According to DFT-LDA, Tl3AsS3 in R3m (+1% biaxial strain in the (11-20) plane) has an electron effective mass of 0.32 mₑ.
According to DFT (PBE), TiO2-II ((100) plane strained biaxially by +1.5%, remaining dimensions unchanged) (remark: doubtful) has an electron effective mass of 1.99 mₑ. Measurements on unstrained TiO2 (anatase, I41/amd) find an electron mass of 1 m_e (smallest effective mass, slightly oxygen-deficient).